Calculated properties

Formula  Space group  Functional  Magnetic moment [μB/atom]
actinium osmium sulfide (Ac5OsS4)  I4/m, tetragonal  r2SCAN  0.18
Rb5K2Ag8V5O20  C2  r²SCAN+rVV10  0.00
SnTaS3  P1  r²SCAN+rVV10  0.00
BaAc9Ge2S8  P4/nmm  r2SCAN  0.00
La2TeO6  P1  r2SCAN  0.00
CuMg14AlO16  Pmmm  r2SCAN  0.00
SiTeTi  P4/ncc, tetragonal  r²SCAN+D4  0.00
PdAlO4  Cmmm  r2SCAN  0.15